| crystal | symmetry | system | method | remark | result |
|---|---|---|---|---|---|
| tetragonal BaTa4C6 | P4/mmm | -1% uniaxial strain along [110] | DFT (r2SCAN) | - | theoretical Eg 0.00 eV |
| hexagonal PuRhAl | P-62m | - | DFT (PBEsol) | not the ground state | theoretical Eg 0.00 eV |
| rhombohedral Fe3CoSi4 | R3 | - | DFT (LDA) | doubtful: it includes the strain energy of another functional's geometry | enthalpy of formation -0.71 eV atom⁻¹ |
| monoclinic RuCuAl4 | C2/m | +3% uniaxial strain along [100] | DFT (r2SCAN) | - | cell volume per atom 13.9 Å3/atom |
| Sn2GeC | P-6m2 | - | DFT (LDA) | doubtful: it includes the strain energy of another functional's geometry | enthalpy of formation 0.69 eV atom⁻¹ |
| tetragonal TiMoRu2 | P4/mmm | -0.8% biaxial strain in the (100) plane | DFT (LDA) | - | average Fermi velocity 4.146 10⁵ m/s |
| rhombohedral SnSi3O6 | R3 | - | hybrid DFT (HSE06) | - | average electron effective mass 1.29 m₀ |
| orthorhombic Na2H11PO8 | Pmn2_1 | - | HSE06+D3(BJ) | - | theoretical direct band gap 7.258 eV |
| orthorhombic molybdenum(VI) oxide (MoO3) | Cmcm | +1% uniaxial strain along [010] | rev-vdW-DF2 | - | ΔE vs. the undeformed cell -0.078 meV/atom; uniaxial stress σ (positive in tension) 0.237 GPa |
| Zn4STe3 | P-43m | - | DFT (PBEsol) | - | cell volume per atom 25.6 Å3/atom |
| tetragonal HfAg | P4/nmm | +0.75% shear strain between [100] and [001] | DFT (r2SCAN) | - | ⟨dNN⟩ 2.869 angstrom; shortest Ag nearest-neighbour distance 2.845 angstrom; longest Ag bond length in the first coordination shell 3.465 angstrom |
| L21 MnCo2Sn | - | +1.5% biaxial strain in the (111) plane, other dimensions held | PBEsol+DMFT | - | largest lasting magnetic moment of any d shell in the paramagnetic regime 3.570 μB; largest instantaneous d-shell moment m_inst 3.716 μB |
| cubic TaCo2 | Fd-3m | - | MS0 | - | density of states N(E) averaged over approximately EF ± 0.2 eV 0.789 states/eV per atom; degree of spin polarisation around EF 43.76 %; maximum local spin moment 1.274 μB |
| monoclinic VNi2Si | P2_1/m | - | SevenNet-l3i5 (machine-learned potential) | - | enthalpy of formation -0.40 eV atom⁻¹ |
| rhombohedral CdCr2GeO6 | R3 | - | PBEsol+SOC | - | net magnetic moment μ 0.60 Bohr magnetons per atom |
| Zr2Ru6C | Fm-3m | - | LAK | - | R(589 nm) 48.83 %; refractive index n (λ = 589 nm) 3.968; k (589 nm) 2.518; refractive index n (λ = 193 nm) 1.459; k (193 nm) 2.771 |